{"formula": "GaN", "case": "Au at an interstitial site, charge +2, spin 1/2, about Cs symmetry, nucleus: Ga with 4 N at 1.95 to 1.98 Å, 2.75 Å from the atom with the most spin", "xc": "PBEsol on HSE06 geometries", "remark": "the sign means little, as η is near 1", "⁶⁹Ga quadrupolar coupling constant C_Q [MHz]": 8.70}
{"formula": "beta-Ga₂O₃", "sg": "C2/m, No. 12", "case": "vacancy-S pair (V_O–S_O), charge +1, spin 1/2, on the O site with 3 Ga at a mean 1.91 Å and the O site with 3 Ga at a mean 1.91 Å, about C1 symmetry, nucleus: Ga with 3 O at 1.85 to 1.89 Å, with the most spin", "xc": "PBEsol on HSE06 geometries", "remark": "this charge is never the stable one", "⁶⁹Ga quadrupolar coupling constant C_Q [MHz]": 19.9, "Voronoi spin population of the atom [electrons]": 0.333}